DFT results

HSE03 gives Tl2AlInSe4 (I-42m) (remark: doubtful: it includes the strain energy of another functional's geometry) an excess enthalpy over a mechanical mixture of I4/mcm TlInSe2 and I4/mcm TlAlSe2 of 1.168 meV atom⁻¹.